r2SCAN+rVV10//rev-vdW-DF2 predicts that CH3N adspecies on the Si termination of C54 TiSi2(111) (remark: the same calculation in rev-vdW-DF2 missed its lab check) has a formation energy (against CH4(g), NH3(g) and H2(g)) of 0.46 eV.
transition-state theory on optB88-vdW//r2SCAN+rVV10 predicts that the reaction Ru(tmm)(CO)3 → Ru(tmm)(CO)2* + CO (Ru(tmm)(CO)3 = tricarbonyl(trimethylenemethane)ruthenium) at a full inhibitor layer of acetic acid (bound by AcOH + OH* → C2H3O2* + H2O; 5.6 per nm²) on Cu2O(100) with bridging OH at an areal density of 5.6/nm², standing in for copper's native oxide (surface cell area 1.43 nm², p = 10 Pa) (remark: not checked against measurements; a surface atom is drawn up, over an unknown barrier; from a constrained structure, not a true saddle; its electronic state is in doubt; the final products' energy is unknown; with estimated vibrations) has a log10 of the net rate per site in s⁻¹, ignoring competing reactions (150 °C) of -46.2, a log10 of the net rate per site in s⁻¹, ignoring competing reactions (250 °C) of -37.6 and a log10 of the net rate per site in s⁻¹, ignoring competing reactions (350 °C) of -31.8.
r2SCAN-D4//ωB97X-D3(BJ) predicts that the gas-phase dissociative ionization e⁻ + Mo(CO)3(CNMe) → Mo(CO)2(CNMe)⁺ + CO + 2 e⁻ (CNMe: methyl isocyanide) (remark: not checked against measurements; a ground state's spin is unsure) has a thermochemical threshold energy at 0 K of 9.04 eV.
CCSD(T)//ωB97X-D3(BJ) gives the gas-phase dissociative electron attachment e⁻ + CH2FCF3 → CH2FCF2⁻ (as loosely held pieces) + F (parent molecule: 1,1,1,2-tetrafluoroethane) (remark: not checked against measurements) a thermochemical threshold energy at 0 K of 3.13 eV.
PBEsol predicts that wurtzite Al0.75Sc0.25N in which Be replaces 12.5% of the cations and 4.17% of the N sites are left vacant for charge compensation (zero external stress, random alloy modelled by one Al30Sc12Be6N46 SQS) has a longitudinal sound speed along c at open circuit of 8.32 km/s.
RPBE gives Mo in Im-3m, no. 229 (uniaxial tension along [111] superimposed on a constant hydrostatic pressure of 4 GPa, other stress components relaxed, stress and strain relative to the hydrostatic state) (remark: not checked against measurements) an ideal tensile strength (first peak of the true stress) of 30.7 GPa and an engineering tensile strain at the peak stress of 22.5 %.
B2GP-PLYP-D3(BJ)//ωB97X-D3(BJ) gives gaseous OsBr3 (name: osmium tribromide) (remark: not checked against measurements) a vertical ionization energy of 8.75 eV, an adiabatic ionization energy of 8.21 eV, a vertical electron affinity of 2.60 eV, an adiabatic electron affinity of 2.98 eV and an anion vertical detachment energy of 3.64 eV.
r2SCAN + T-matrix and Boltzmann transport predicts that the O vacancy in ZnInGaO4 in R3m, no. 160 (direction-averaged, ordered crystal model, O site in a 1 Zn/3 In coordination shell, defect charge q = +2, N_def = 1×10^20 cm^-3, phonon-electron scattering omitted) (remark: this method missed its lab check on dopants that give free carriers; the defect's scattering is probably a little low; the real, disordered material conducts heat much less well; a lower structure may have been missed; this charge state may not be the stable one) has a lattice thermal conductivity at 200 K of 31.8 W/(m K), a lattice thermal conductivity at 400 K of 14.7 W/(m K) and a lattice thermal conductivity at 600 K of 9.71 W/(m K).
CCSD(T)//PBE0-D3(BJ) predicts that the gas-phase reaction Ge(NMe2)3 → Ge(NMe2)2 + NMe2 (remark: not checked against measurements) has a bond dissociation enthalpy at 298 K of 100.3 kJ/mol.
a collision-limit estimate on ωB97M(2)//PBE0-D3(BJ) predicts that the gas-phase reaction W(vinyl)F5 → WF5 + vinyl (remark: not checked against measurements) has a log10 of an upper bound on the high-pressure rate constant in s⁻¹ (200 °C) of -6.7, a log10 of an upper bound on the high-pressure rate constant in s⁻¹ (300 °C) of -2.2 and a log10 of an upper bound on the high-pressure rate constant in s⁻¹ (400 °C) of 1.1.
PBEsol gives the Si-terminated fluorite NiSi2(111) / 7 atomic planes of N-terminated rock-salt TiN(111) / Si-terminated fluorite NiSi2(111) junction (stacking sequence from the bottom, 7:12:7 surface-cell match, coherency strain at most 1.9%, relative azimuthal rotation of close-packed rows between neighbours 11° then 11°, untwinned leads of identical orientation) (remark: the same calculation in r2SCAN missed its lab check; an idealized interface) a work of adhesion (between the TiN and the upper NiSi2) of 2.51 J/m².
r2SCAN+rVV10 with PBEsol's Born charges and ε∞ predicts that rutile-phase TiO2 containing 2 Ga in place of Ti and 1 vacant O site per 12 formula units (lowest arrangement found, stress-free, space group Pmm2, the ideal rutile cell's axes a ≤ b, single domain at 0 K and fixed strain) (remark: this method missed its lab check; a very soft mode makes the permittivity uncertain along one axis; functionals disagree over twofold along one direction; the cell is polar, so this may be a frozen ferroelectric's response; undoped rutile TiO2 comes out much too soft) has a lowest principal static permittivity of 76.7, a middle principal static permittivity of 140 and a highest principal static permittivity of 462.